Simulation summary

| Compound | Symmetry | System | Theory | Remark | Conduction-band effective mass [m_0] |
|---|---|---|---|---|---|
| C10H8 | P21/c | at 1 GPa | LDA | - | 3.14 |
| BeMg3SeTe3 | Amm2 | - | TASK | - | 0.37 |
| vacancy-ordered double perovskite caesium hexachloroplatinate | - | ε_[110] = +1.6%, uniaxial | GLLB-SC | doubtful | 1.03 |
| C4H6N6Se3 | C2/c | - | PBEsol+D3(BJ) | doubtful | 5.96 |
| Pb3SeSI2 | Cm | - | PBEsol | - | 0.29 |
| InGaAl2O6 | Cm | - | r2SCAN | - | 0.31 |
| PbHfS3 | R3c | -1.6% biaxial strain in the (0001) plane | GLLB-SC | - | 0.45 |
| Mg3Be2Se4Te | R3m | - | rMGGAC | - | 0.40 |